Simulation summary

## dissociation of adsorbed Al(CH$_{3}$)Cl into Al(CH$_{3}$)* and Cl* on Al-terminated Ni$_{2}$Al$_{3}$(10-11)
RPBE//rev-vdW-DF2 results
activation barrier from the adsorbed reactant: 0.02 eV

## coupled transfer of 2 e⁻ and 2 H⁺ to the [GeF$_{2}$(OH)$_{3}$]⁻ anion in water to form [GeF$_{2}$(OH)]⁻ plus 2 H$_{2}$O
r2SCAN-D4/SMD//B3LYP-D4 with 12 explicit outer waters results
remark: the method's mean absolute error on like measurements is 0.30 V
standard reduction potential vs SHE: -0.26 V

## P42/nmc-phase HfO$_{2}$ with 12.5% Gd and 6.25% Si cation substitution, compensated by vacancies on 3.12% of the O sites, stress-free, one quasi-random Hf26Gd4Si2O62 cell
DFT (PBEsol) results
remark: the same calculation in r2SCAN+rVV10 missed its lab check; the polar phase is strongly distorted; the tetragonal cell is distorted, and is tetragonal only on average
energy relative to the polar Pca21 phase: -62.3 meV per formula unit

## A-La$_{2}$O$_{3}$, Si dopant on a La site, charge 0, spin 1/2, about Cs symmetry, nucleus: La with 7 O at 2.33 to 2.84 Å, 3.8 Å from the atom with the most spin
hybrid DFT (HSE06) results
remark: hardly checked against measurements for such a metal; this charge is never the stable one; probably depends on the cell's size; the orbital term is left out, and may be large; the isotropic part lacks core polarization
principal ¹³⁹La hyperfine value (smallest in size): 53.5 MHz
principal ¹³⁹La hyperfine value (middle in size): 59.3 MHz
principal ¹³⁹La hyperfine value (largest in size): 70.7 MHz

## amorphous Ga-Zn-O with Ga:Zn = 1:1, Zn atom (bonded to 4 O at 1.91 to 2.04 Å), defect-free, quenched sample 6
DFT (r2SCAN) results
remark: such values missed their lab check; a learned potential made the glass
quadrupole coupling C_Q of ⁶⁷Zn: -17.0 MHz
field-gradient asymmetry η: 0.62

## tetragonal PbTiO$_{3}$, As dopant on an O site, on the 1b site with 1 Ti neighbours at a mean 1.76 Å, with the pure elements as reservoirs
hybrid DFT (HSE06) results
remark: an unsure finite-size correction; not checked against measurements
formation energy with Fermi level at valence band top (charge +7): -2.19 eV

## amorphous Ga-Zn-O with Ga:Zn = 1:5, O atom (bonded to 1 Ga and 3 Zn; to 1 Ga and 2 Zn without the defect; 3.26 Å from the defect) at an O vacancy holding one H (charge -1; as H on metal; the missing O was bonded to 4 Zn; nearest metals Zn at 1.6 Å, Zn at 1.8 Å, Zn at 2.1 Å, Zn at 2.3 Å and Zn at 3.1 Å)
LAK on r2SCAN geometries results
remark: such values missed their lab check; a learned potential made the glass; it may ionize in a larger cell; metals trap two of the electrons, and in HSE06 such forms are almost never as stable as charge +1; the sign means little, as η is near 1
quadrupole coupling C_Q of ¹⁷O: -2.13 MHz

## MnCl$_{2}$ (10-14) surface, reaction Mn* + en(g) → Mn(en)* (en = ethylenediamine) at a top Mn atom (originally bonded to 5 Cl), 1.58 nm² cell
HSE06-D3(BJ)//r2SCAN+rVV10 results
remark: not checked against measurements
reaction energy of the ligand's uptake: -1.73 eV

## 4H-SiC, O dopant on a C site complexed with a Ti dopant on a Si site, in its lowest form at each charge
hybrid DFT (HSE06) results
remark: not checked against measurements
relaxation volume (charge +1, Fermi level at the valence band top): 3.9 Å³
relaxation volume (charge +1, Fermi level at the conduction band bottom): 4.3 Å³
slope of the formation energy with tensile biaxial strain in the (001) plane (charge +1, Fermi level at the valence band top): -216 meV/%
slope of the formation energy with tensile strain under uniaxial stress along [100] (charge +1, Fermi level at the valence band top, minimum over orientations): -98 meV/%
slope of the formation energy with tensile strain under uniaxial stress along [100] (charge +1, Fermi level at the valence band top, maximum over orientations): -60 meV/%

## a single W adatom on Mo(110) with Ta in a quarter of its top layer
transition-state theory on r2SCAN+rVV10 results
remark: not checked against measurements; the added element's arrangement is assumed
rate per path of hopping in the easiest direction (25 °C): 9.4e-11 s⁻¹
rate per path of hopping in the easiest direction (100 °C): 2.9e-06 s⁻¹
rate per path of hopping in the easiest direction (250 °C): 0.37 s⁻¹
rate per path of hopping in the easiest direction (400 °C): 250 s⁻¹

## pristine Pt(111), C atom (bonded to 2 H and C, and to Pt of the surface; one of 2 alike) of intact adsorbed C2H4, coverage 0.94 per nm²
PBEsol ΔSCF on r2SCAN+rVV10 geometries results
remark: not checked against measurements
core-level C 1s binding-energy shift (relative to C bonded to 2 H and C in gaseous C2H4, after adding the adsorbate-free surface's work function): -1.69 eV

## a 6-atom Rh cluster on α-cristobalite SiO2(101) with 4.9 single silanols per nm², lowest form found, unreacted with the surface
rev-vdW-DF2 results
remark: the same calculation in r2SCAN+rVV10 missed its lab check; may include a change of the surface itself; the intact adatom is only metastable; rests on an intact structure that is metastable against reacting with the surface
energy to detach one atom as an isolated adatom: 2.83 eV

## InAlP2 (P-4m2) with Zn on 12.5% of the Al sites (1.4×10²¹ cm⁻³), ordered alloy, periodic array of neutral dopants, at the undoped r2SCAN lattice, no spin-orbit coupling
TASK on r2SCAN geometries results
remark: not checked against measurements
number of free holes per dopant: 1

## Ir in Fm-3m, cleavage through a sheet of Be on Ir sites in the (111) plane, 3.91 Be per nm² or 1 per 4 primitive cells of the plane, neutral cell, cut between atomic planes 2.22 Å apart
r2SCAN+rVV10 on r2SCAN geometries results
remark: not checked against measurements
relaxed work of separation (both faces together): 5.95 J/m²

## C in #227, substitutional Al complexed with substitutional Sn, in its lowest form at each charge
DD-r2SCAN results
relaxation volume (charge +1, Fermi level at the valence band top): 22.2 Å³
relaxation volume (charge +1, Fermi level at the conduction band bottom): 23.0 Å³
slope of the formation energy with tensile biaxial strain in the (001) plane (charge +1, Fermi level at the valence band top): -1159 meV/%
slope of the formation energy with tensile strain under uniaxial stress along [110] (charge +1, Fermi level at the valence band top, minimum over orientations): -722 meV/%
slope of the formation energy with tensile strain under uniaxial stress along [110] (charge +1, Fermi level at the valence band top, maximum over orientations): -425 meV/%

## bare Si0.5Ge0.5(100), with buckled dimers (p(2×2)), one impact of a neutral 50 eV Ar atom, incident along the normal, aimed at a point 0.1 Å from the highest Si atom, on a line that passes 0.10 Å from Si 0.9 Å below the top and 1.97 Å from Ge 3.1 Å below the top, slab at 0 K, depths below the host's highest atom, negative above it
r2SCAN molecular dynamics results
remark: one trajectory, not a mean
kinetic energy of the projectile (at 0.8 fs): 50.01 eV
kinetic energy of the projectile (at 5 fs): 49.93 eV
kinetic energy of the projectile (at 9.2 fs): 49.39 eV
kinetic energy of the projectile (at 13.4 fs): 47.13 eV
kinetic energy of the projectile (at 17.9 fs): 31.79 eV
kinetic energy of the projectile (at 20.1 fs): 15.08 eV